First-principles data

[r2SCAN] KLuO2 [R3m]: ρ = 6.625 g cm⁻³, nearest-neighbor distance averaged over all atoms = 2.376 Å, unit cell dimension a = 3.364 Å, unit-cell edge length c = 18.88 Å, average Lu-site bond length (6 nearest neighbors) = 2.260 Å